| Compound | Symmetry | Case | Functional | Result |
|---|---|---|---|---|
| BiMg₈In₇Se₁₆S₄ | P3m1, no. 156 | - | HSE06+D3 | calculated band gap with spin-orbit coupling 1.23 eV; density 4.97 g/cm³; energy above competing phases 78 meV/atom |
| CsTl₂BS₃ | P2₁/m, no. 11 | - | r²SCAN+rVV10 | bulk modulus 18 GPa |
| Bi₃ScO₆ | R3̄, no. 148 | - | G0W0 from r²SCAN (with r²SCAN's spin-orbit coupling added) | calculated excess of the least direct gap over the band gap by G0W0 with spin-orbit coupling 0.13 eV |
| Ag2Al2TeS3 | C2 | - | hybrid DFT (HSE06) | energy of formation -0.8 eV/atom |
| Mg2ZnS3 | Cmc21 | - | r²SCAN+U, scaled to measurement | energy of Mn²⁺'s emission from r2SCAN+U 2.34 eV |
| TbMn₄Al₈ | I4/mmm, no. 139 | - | DFT (r2SCAN) | density 4.90 g/cm³; energy above competing phases -10 meV/atom; states at Fermi level 0.30 per eV per atom |
| KAsSe₂ | Cc, no. 9 | - | DFT (r2SCAN) | net moment 0.0 μB/atom |
| GeSeS | P2₁/c, no. 14 | - | r²SCAN+D4 | exfoliation energy 13.6 meV/Å²; exfoliation energy without the dispersion term 4.37 meV/Å² |
| MgZn4Te5 | I-4 | - | hybrid DFT (HSE06) | calculated least direct gap 2.49 eV |
| Ti₇TaC₈ | Fm3̄m, no. 225 | - | DFT (r2SCAN) | volume 10 Å³/atom |
| NiAs-type PtSn | - | (101̄0) surface | DFT (r2SCAN) | surface energy 1.0 J/m2 |
| CaPtGa₃ | I4mm, no. 107 | - | DFT (r2SCAN) | shear modulus 28 GPa; Young's modulus 77 GPa |